Computed values

formula & system & functional & rise of the departing fragment at 167.8 fs [Å] & rise of the departing fragment at 215.8 fs [Å] & rise of the departing fragment at 253.3 fs [Å] & rise of the departing fragment at 292.3 fs [Å] \\
\hline
HfO$_2$($\bar{1}$11) in its monoclinic phase, terminated by 2.3 terminal and 2.3 bridging OH per square nanometre, with OH then replaced by Cl at a density of 3.1 per square nanometre & recoil ejection of Hf from the surface, kick along the outward normal to the Hf atom, which has 5 Hf-O and 2 Hf-Cl bonds to the surface and lies 1.83 Å below the highest atom, 1.31 nm² cell at 0 K, one trajectory after a recoil of 20.13 eV, the departing fragment being the kicked atoms with any ligands that hung on them, less any that have broken away & r²SCAN molecular dynamics & 3.50 & 4.01 & 4.52 & 5.00 \\